Simulation summary

Calculations on Pb-doped 4H-SiC (P6₃mc, 1.3×10²¹ cm⁻³, 2.78% of C sites substituted) (periodically repeated neutral dopants, h site coordinated by 4 Si, r2SCAN lattice constants of the pristine host, site symmetry 3m, no SOC) with DFT-r2SCAN (remark: not checked against measurements; another form is close in energy, and other methods may prefer it) yield a calculated mean energy of the third-lowest impurity band in the gap (above the valence band edge) of 1.46 eV, a calculated bottom of the third-lowest impurity band in the gap (above the valence band edge) of 1.07 eV, a calculated top of the third-lowest impurity band in the gap (above the valence band edge) of 1.77 eV, a filling of the third-lowest impurity band in the gap of 100 %, a share on Pb of the third-lowest impurity band in the gap of 32 % and a share on Pb's neighbors of the third-lowest impurity band in the gap of 21 %. With DFT-r2SCAN, we obtain for Cd-doped 4H-SiC (P6₃mc, 1.3×10²¹ cm⁻³, 2.78% of C sites substituted) (periodically repeated neutral dopants, h site coordinated by 4 Si, r2SCAN lattice constants of the pristine host, site symmetry 3m, no SOC) (remark: not checked against measurements; another form is close in energy, and other methods may prefer it) a calculated mean energy of the third-lowest impurity band in the gap (above the valence band edge) of 2.38 eV, a calculated bottom of the third-lowest impurity band in the gap (above the valence band edge) of 2.00 eV, a calculated top of the third-lowest impurity band in the gap (above the valence band edge) of 2.63 eV, a filling of the third-lowest impurity band in the gap of 20 %, a share on Cd of the third-lowest impurity band in the gap of 27 % and a share on Cd's neighbors of the third-lowest impurity band in the gap of 28 %. With LAK on r2SCAN geometries, we obtain for 4H-SiC (P63mc) with Cd on 6.25% of the C sites (3.0×10²¹ cm⁻³) (periodic array of neutral dopants, site beside 4 Si (hexagonal), at the undoped r2SCAN lattice, site symmetry 3m, no spin-orbit coupling) (remark: not checked against measurements; the structure may be peculiar to so small a cell; another form is close in energy, and other methods may prefer it) a calculated mean energy of the third-lowest impurity band in the gap (above the valence band edge) of 3.13 eV, a calculated bottom of the third-lowest impurity band in the gap (above the valence band edge) of 2.73 eV, a calculated top of the third-lowest impurity band in the gap (above the valence band edge) of 3.76 eV, a filling of the third-lowest impurity band in the gap of 0.0 %, a share on Cd of the third-lowest impurity band in the gap of 28 % and a share on Cd's neighbors of the third-lowest impurity band in the gap of 28 %.